{"formula": "Ho4Sb3(321)", "sg": "I-43d, cubic", "xc": "r2SCAN+rVV10", "surface energy γ [J/m^2]": 1.26}
{"formula": "SmNiH4(010)", "sg": "Cmcm, orthorhombic", "case": "spin-paired calculation", "xc": "r2SCAN", "surface energy γ [J/m^2]": 0.76}
{"formula": "TaReP2(20-23)", "sg": "P-6m2, hexagonal", "xc": "r2SCAN", "surface energy γ [J/m^2]": 1.66}
{"formula": "Rh2H3(10-14)", "sg": "R-3c, rhombohedral", "xc": "r2SCAN", "surface energy γ [J/m^2]": 1.03}
{"formula": "NiCr2O7(010)", "sg": "P-1, triclinic", "xc": "r2SCAN+U", "surface energy γ [J/m^2]": 0.22}
{"formula": "B2CN", "sg": "Pmma", "case": "(013) surface", "xc": "r2SCAN", "surface energy γ [J/m^2]": 2.56}
{"formula": "Hf3ON", "sg": "Fddd", "case": "(101) surface", "xc": "PBEsol", "surface energy γ [J/m^2]": 1.71}
{"formula": "Ta10Ga5GeC2(001)", "sg": "Amm2, orthorhombic", "xc": "r2SCAN", "surface energy γ [J/m^2]": 2.40}
{"formula": "Cd3Sb2O8(100)", "sg": "C2/m, monoclinic", "xc": "r2SCAN", "surface energy γ [J/m^2]": 0.69}
{"formula": "Sc8Hf3TaN12(0001)", "sg": "P63/mmc, hexagonal", "xc": "r2SCAN", "surface energy γ [J/m^2]": 2.90}
{"formula": "PbTe2(201)", "sg": "Pa-3, cubic", "xc": "r2SCAN+rVV10", "surface energy γ [J/m^2]": 0.35}
{"formula": "Ni2Be2Si(0001)", "sg": "P3m1, trigonal", "case": "spin-paired calculation", "xc": "r2SCAN", "surface energy γ [J/m^2]": 2.09}